## Ba2GaTaO6 (P4/mmm), neutral O vacancy (next to 1 Ga and 1 Ta), 30-atom cell, from the pure elements
MACE-MPA-0+D3(BJ) (machine-learned potential) results
defect formation enthalpy ΔH<sub>f</sub>: 5.7 eV

## GaAl<sub>5</sub>N<sub>6</sub> (Cm, monoclinic), neutral Al<sub>i</sub> center, 24-atom cell, from the pure elements
revPBE+D3(BJ) results
remark: doubtful: it includes the strain energy of another functional's geometry
defect formation enthalpy ΔH<sub>f</sub>: 6.6 eV